Computed values

[r2SCAN+rVV10] rock-salt NbN(100)/cubic CsBr(110), coincidence cell 2: minimum interfacial distance = 3.08 Å, interface dipole Δ = 0.993 eV
[r2SCAN+rVV10] fcc Cu(111)/cubic CdSe(110), coincidence cell 2: minimum interfacial distance = 2.47 Å, interface dipole Δ = 0.320 eV
[r2SCAN+rVV10] cubic TiRu(110)/cubic GaP(110): minimum interfacial distance = 2.38 Å, interface dipole Δ = -0.0512 eV
[r2SCAN+rVV10] H-phase Ti2AlN(0001)/t-HfO2(100), coincidence cell 3: minimum interfacial distance = 1.98 Å, interface dipole Δ = 2.83 eV
[r2SCAN+rVV10] 3C-Ag(100)/cubic SrO(100): minimum interfacial distance = 2.61 Å, interface dipole Δ = 1.86 eV
[r2SCAN+rVV10] hexagonal NiAs(10-11)/monoclinic As2Te3(201), coincidence cell 2: minimum interfacial distance = 2.30 Å, interface dipole Δ = 0.398 eV
[r2SCAN+rVV10] P63/mmc Cr2AlC(10-10) on R-3m NaScO2(0001): minimum interfacial distance = 1.81 Å, interface dipole Δ = 3.54 eV
[r2SCAN+rVV10] Pm-3m RuAl(110) on P63mc AlN(11-20), fit 2: minimum interfacial distance = 1.92 Å, interface dipole Δ = 0.550 eV